Simulation summary

formula & case & method & remark & result \\
\hline
a-HfO$_{2}$ slab with 6.7 surface OH per nm² & reaction O-H* + Hf(NMe2)4 → O-Hf(NMe2)3* + HNMe2 (Hf(NMe2)4 = tetrakis(dimethylamido)hafnium) at a full inhibitor layer of pyrrole (bound by pyrrole + OH* → C4H4N* + H2O; 3.3 per nm²), less one molecule per cell,, 1.19 nm² surface unit cell, gas-phase pressure of 10 Pa & transition-state theory on rev-vdW-DF2//r2SCAN+rVV10 & not checked against measurements; one patch of a glass that a learned potential made; the top may be a constrained point on the way into the layer; with estimated vibrations & common logarithm of the net per-site reaction rate in s⁻¹ at 150 °C, competition from other reactions ignored 0.7; common logarithm of the net per-site reaction rate in s⁻¹ at 250 °C, competition from other reactions ignored -0.6; common logarithm of the net per-site reaction rate in s⁻¹ at 350 °C, competition from other reactions ignored -1.5 \\
TiN (100), bare & reaction C2H5S* + H2 → C2H6S + H* at a full inhibitor layer of diethyl sulfide (bound by Et2S → C2H5S* + C2H5*; 2.2 per nm²), 1.78 nm² surface unit cell, gas-phase pressure of 10 Pa & transition-state theory on rev-vdW-DF2//r2SCAN+rVV10 & r2SCAN+rVV10 missed its lab check on layers' densities and losses & common logarithm of the net per-site reaction rate in s⁻¹ at 150 °C, competition from other reactions ignored -11.4; common logarithm of the net per-site reaction rate in s⁻¹ at 250 °C, competition from other reactions ignored -7.9; common logarithm of the net per-site reaction rate in s⁻¹ at 350 °C, competition from other reactions ignored -5.5; common logarithm of the net per-site reaction rate in s⁻¹ at 450 °C, competition from other reactions ignored -3.8 \\
bare W(110) & reaction HfCp2Me2 → Hf(C5H5)2Me* + Me* (HfCp2Me2 = bis(cyclopentadienyl)dimethylhafnium) at a full inhibitor layer of butanethiol (bound by BuSH → C4H9S* + ½ H2; 6.1 per nm²), less one molecule per cell,, 1.48 nm² cell, gas at 10 Pa & transition-state theory on optB88-vdW//r2SCAN+rVV10 & not checked against measurements; from a constrained structure, not a true saddle; the final products' energy is unknown; the reference layer relaxed to a lower form; with estimated vibrations & common logarithm of the net per-site reaction rate in s⁻¹ at 150 °C, competition from other reactions ignored -46.3; common logarithm of the net per-site reaction rate in s⁻¹ at 250 °C, competition from other reactions ignored -38.2; common logarithm of the net per-site reaction rate in s⁻¹ at 350 °C, competition from other reactions ignored -32.7 \\